According to rev-vdW-DF2, NbI* on Si-terminated NbSi₂(101̄2) has a nearest surface Si distance from adsorbate Nb of 2.55 Å, a minimum Nb(ads)-Nb(surf) bond distance of 3.19 Å and a Nb-I bond length of the adsorbed species of 2.67 Å.